LuFe4P2 (space group P42/mnm) (no spin) was studied in DFT-r2SCAN, where its calculated density equals 9.09 g/cm^3, its cohesive energy equals 4.67 eV/atom and its N(EF) equals 1.202 per eV per atom.
Within DFT-r2SCAN, As2O5 (space group Pnna) is found to have a calculated density of 3.92 g/cm^3, a decomposition energy ΔEd (compound minus competing phases) of 29 meV/atom and a cohesive energy of 3.98 eV/atom. Experimentally, As2O5 (P212121) has a cohesive energy of 4.0329 eV per atom (0 K). Experimentally, As2O5 (phase not stated) has a density of 4.32 g/cm³ (amorphous powder).
Within DFT-r2SCAN, scandium(III) telluride (Sc₂Te₃) (space group Fddd) is found to have a calculated density of 5.17 g/cm^3, a decomposition energy ΔEd (compound minus competing phases) of -52 meV/atom and a cohesive energy of 4.42 eV/atom. In experiments on Sc2Te3 (phase not stated), the density is 5.29 g/cm³ and the cohesive energy is 4.38 eV per atom (heats of formation).
PbCaSr₂O (space group P4/mmm) was studied in r2SCAN+rVV10, where its calculated density equals 5.69 g/cm^3, its cohesive energy equals 4.12 eV/atom and its N(EF) equals 0.01 per eV per atom.